{"compound": "GeTe", "space_group": "F-43m", "method": "LDA", "average DOS within approximately ±0.2 eV of the Fermi level [states/eV per atom]": 0.176, "Fermi velocity averaged over the Fermi surface [10⁵ m/s]": 3.374}
{"compound": "Mg2CdZnO4", "space_group": "Pm", "system": "+3.38% shear strain between [001] and [010]", "method": "r2SCAN", "mean nearest-neighbor separation [Å]": 1.992, "shortest Zn–X distance (X in the first shell) [Å]": 1.941, "maximum distance from Zn to its first-shell neighbors [Å]": 1.992}
{"compound": "Pb3ZrTi2O9", "space_group": "Pmm2", "system": "-1% biaxial strain in the (001) plane", "method": "PBE", "remark": "doubtful: it relaxed to a cell whose proportions differ from the given one's by over 8%", "mean atomic volume [Å3/atom]": 14}
{"compound": "ScVSi2", "space_group": "Pmc2_1", "system": "+4.5% uniaxial strain along [001]", "method": "PBE", "average DOS within approximately ±0.2 eV of the Fermi level [states/eV per atom]": 0.462, "energy relative to the unstrained structure [meV/atom]": 11.77, "tension-positive uniaxial stress [GPa]": 5.471}
{"compound": "LaYO3", "space_group": "R-3c", "system": "at 2 GPa", "method": "r2SCAN", "lattice constant a [Å]": 6.033, "unit-cell edge length c [Å]": 14.48, "theoretical density [g/cm³]": 6.022, "mean nearest-neighbor separation [Å]": 2.249, "average of the 6 shortest interatomic distances from the Y site [Å]": 2.235}
{"compound": "anti-K2NiF4-type Ca4As2O", "method": "PET-OMAD-S (machine-learned potential)", "mean atomic volume [Å3/atom]": 22}
{"compound": "WCrO6", "space_group": "P4/mmm", "method": "MACE-MPA-0 (machine-learned potential)", "VRH shear modulus G [GPa]": 86.87, "Young's modulus (Voigt–Reuss–Hill average) [GPa]": 215.0, "second-order elastic constant C11 [GPa]": 420.3, "second-order elastic constant C12 [GPa]": 28.54, "second-order elastic constant C13 [GPa]": 6.41, "second-order elastic constant C33 [GPa]": 318.5}
{"compound": "ordered AlAs0.5Sb0.5", "space_group": "R3m", "method": "SevenNet-0 (machine-learned potential)", "remark": "without LO-TO splitting", "top zone-centre optical mode [cm-1]": 314}